First-principles data

Ba2AgZn3 in Fmmm, Au substituting for Ag, 1 in 4 | r2SCAN | cell parameter a: 9.026 Å | lattice parameter b: 9.331 Å | lattice constant c: 16.17 Å | doped-site bond distance d_avg, averaged over the 3 nearest neighbours: 2.720 Å | volumetric strain based on volume per atom: -0.554 %
9R-barium ruthenate in R-3m, no. 166, Ru-site Pb (site 2 of 2), substitution level 1/6 | r2SCAN | cell parameter a: 5.785 Å | lattice constant c: 23.18 Å | doped-site bond distance d_avg, averaged over the 6 nearest neighbours: 2.456 Å | volumetric strain based on volume per atom: 8.791 %
Ru3 Si2 Ta2 in R3m, no. 160, Ru-site Pt (site 1 of 3), substitution level 1/12 | r2SCAN | cell parameter a: 4.230 Å | lattice constant c: 20.90 Å | doped-site bond distance d_avg, averaged over the 11 nearest neighbours: 2.768 Å | volumetric strain based on volume per atom: 0.804 %
Au2 Cr1 Pd3 in P2/m, no. 10 | PBEsol | cell parameter a: 3.958 Å | lattice parameter b: 3.863 Å | lattice constant c: 6.271 Å